Simulation summary

According to HSE06, Ba₃Nb₂VO₉ (P-3m1, no. 164) has an electronic permittivity of 6.15, a refractive index of 2.48, a birefringence of 0.003, a reflectance below the gap of 0.181 and an electronic polarisability of 30.9 Å³ per formula unit.
Measurements on TlCl (Pm-3m) find an electronic permittivity of 5.1 (table mostly at 300 K) and a refractive index of 2.198 (at 750 nm, 298 K). At the HSE06 level, TlCl (Cmcm, no. 63) shows an electronic permittivity of 4.62, a refractive index of 2.15, a birefringence of 0.143, a reflectance below the gap of 0.133 and an electronic polarisability of 7.67 Å³ per formula unit.
According to r2SCAN+U and HSE06, NiMnV₂O₇ (C2, no. 5) has an electronic permittivity of 4.85, a refractive index of 2.20, a birefringence of 0.060, a reflectance below the gap of 0.141, an electronic polarisability of 18.0 Å³ per formula unit and a highest polar longitudinal frequency of 1001 cm-1.
According to HSE06, MgFe(SeO₄)₂ (I-4m2, no. 119) has an electronic permittivity of 3.14, a refractive index of 1.77, a birefringence of 0.116, a reflectance below the gap of 0.077 and an electronic polarisability of 13.9 Å³ per formula unit.
At the HSE06 level, Cs₃SbO₃ (P2₁3, no. 198) shows an electronic permittivity of 3.16, a refractive index of 1.78, a birefringence of 0.000, a reflectance below the gap of 0.078 and an electronic polarisability of 18.7 Å³ per formula unit.
Experimentally, Fe2TiO5 (pseudobrookite, Cmcm) has a refractive index of 2.39 (at 589 nm). According to r2SCAN+U and HSE06, Fe₂TiO₅ (C2/c, no. 15) has an electronic permittivity of 5.81, an ionic permittivity of 41.7, a refractive index of 2.41, a birefringence of 0.129, a reflectance below the gap of 0.171 and an electronic polarisability of 12.3 Å³ per formula unit.
At the HSE06 level, Al₁₀Si₂O₁₉ (Pm, no. 6) shows an electronic permittivity of 2.60, a refractive index of 1.61, a birefringence of 0.035, a reflectance below the gap of 0.055 and an electronic polarisability of 28.6 Å³ per formula unit.
According to r²SCAN, Ba2V2O7 (P-1) has an electronic permittivity of 3.41, an ionic permittivity of 6.76, a refractive index of 1.85, a birefringence of 0.055, a reflectance below the gap of 0.088 and an electronic polarisability of 19.2 Å³ per formula unit.
According to HSE06, I-Cu2WS4 (I-42m) has an electronic permittivity of 5.73, a refractive index of 2.39, a birefringence of 0.380, a reflectance below the gap of 0.169 and an electronic polarisability of 21.5 Å³ per formula unit.
According to r2SCAN+U and HSE06, BaMnF5 (P212121) has an electronic permittivity of 2.45, an ionic permittivity of 6.37, a refractive index of 1.57, a birefringence of 0.030, a reflectance below the gap of 0.049 and an electronic polarisability of 7.76 Å³ per formula unit.
According to r2SCAN and r2SCAN+rVV10, AgBi₅Se₈ (F-43m, no. 216) has an electronic permittivity of 11.5, an ionic permittivity of 13.3, a refractive index of 3.40, a birefringence of 0.000, a reflectance below the gap of 0.297 and an electronic polarisability of 80.8 Å³ per formula unit.
Measurements on FeTiO3 (ilmenite, R-3) find a refractive index of 2.7 (at 589 nm, in the basal plane). According to HSE06, perovskite FeTiO₃ has an electronic permittivity of 6.11, a refractive index of 2.47, a birefringence of 0.022, a reflectance below the gap of 0.180 and an electronic polarisability of 7.63 Å³ per formula unit.
Experiment gives YFeO3 (Pnma) a size of the birefringence of 0.034 (single crystal, n_a - n_b, light along c, wavelengths 1100-1800 nm; later compensator data somewhat smaller, polarization rotation spectrum). At the HSE06 level, orthorhombic YFeO₃ shows an electronic permittivity of 4.96, a refractive index of 2.23, a birefringence of 0.051, a reflectance below the gap of 0.144 and an electronic polarisability of 7.67 Å³ per formula unit.
At the r2SCAN+U and PBEsol+U level, MgMnZrS₄ (Imma, no. 74) shows an electronic permittivity of 7.46, an ionic permittivity of 16.2, a refractive index of 2.73, a birefringence of 0.352, a reflectance below the gap of 0.215 and an electronic polarisability of 24.8 Å³ per formula unit.
At the r2SCAN+rVV10 and PBEsol level, Tl9GdTe6 (I4/m) shows an electronic permittivity of 20.0, an ionic permittivity of 37.2, a refractive index of 4.47, a birefringence of 0.130, a reflectance below the gap of 0.402 and an electronic polarisability of 107 Å³ per formula unit.
According to r²SCAN, Rb₂LiPO₄ (Cmc2₁, no. 36) has an electronic permittivity of 2.44, an ionic permittivity of 4.40, a refractive index of 1.56, a birefringence of 0.002, a reflectance below the gap of 0.048 and an electronic polarisability of 9.66 Å³ per formula unit.
According to r²SCAN, Rb₂CdP₂O₇ (P2₁/c, no. 14) has an electronic permittivity of 2.38, an ionic permittivity of 3.48, a refractive index of 1.54, a birefringence of 0.031, a reflectance below the gap of 0.046 and an electronic polarisability of 15.7 Å³ per formula unit.
According to r2SCAN+U and HSE06, NH₅FeP₃O₁₀ (C2/c, no. 15) (remark: has imaginary modes) has an electronic permittivity of 2.55, a refractive index of 1.60, a birefringence of 0.059, a reflectance below the gap of 0.053, an electronic polarisability of 18.1 Å³ per formula unit and a highest polar longitudinal frequency of 3513 cm-1.
At the HSE06 level, Sr₆YAl(BO₃)₆ (R-3, no. 148) shows an electronic permittivity of 2.92, a refractive index of 1.71, a birefringence of 0.016, a reflectance below the gap of 0.068 and an electronic polarisability of 36.2 Å³ per formula unit.
According to r²SCAN, Rb₂CO₃ (P2₁/c, no. 14) has an electronic permittivity of 2.34, an ionic permittivity of 4.05, a refractive index of 1.53, a birefringence of 0.103, a reflectance below the gap of 0.044 and an electronic polarisability of 7.95 Å³ per formula unit.
At the HSE06 level, MnInAlTe₄ (I-4, no. 82) shows an electronic permittivity of 7.17, a refractive index of 2.68, a birefringence of 0.020, a reflectance below the gap of 0.208 and an electronic polarisability of 37.3 Å³ per formula unit.
According to HSE06, BaScO₂F (P4/mmm, no. 123) has an electronic permittivity of 3.64, a refractive index of 1.91, a birefringence of 0.085, a reflectance below the gap of 0.098 and an electronic polarisability of 8.07 Å³ per formula unit.
According to HSE06, Ca₄BiAsO (I4mm, no. 107) has an electronic permittivity of 7.47, a refractive index of 2.73, a birefringence of 0.081, a reflectance below the gap of 0.216 and an electronic polarisability of 28.4 Å³ per formula unit.
At the HSE06 level, Al₂BiSb (I-42d, no. 122) shows an electronic permittivity of 11.7, a refractive index of 3.42, a birefringence of 0.001, a reflectance below the gap of 0.299 and an electronic polarisability of 22.7 Å³ per formula unit.